Simulation summary

r²SCAN gives interstitial Ru in InAl7N8 (Cm, no. 8) (atomically ordered alloy) (remark: the spin is unsure; a lower state may be missing; this charge state isn't settled) a μ_Ru in the PAW sphere at defect charge state q = +3 of 0.67 μB, a μ_Ru in the PAW sphere at defect charge state q = +1 of 0.74 μB and a μ_Ru in the PAW sphere at defect charge state q = -1 of 0.83 μB.

r²SCAN predicts that Ru incorporated on the La sublattice in hexagonal La2O3 (P-3m1, no. 164) (remark: the spin is unsure) has a μ_Ru in the PAW sphere at defect charge state q = -2 of 0.92 μB.